formula, space group, system, functional, theoretical bandgap [eV]
ordered W0.75Mo0.25Se2, No. 187, +1% (0001) biaxial strain, LDA, 0.8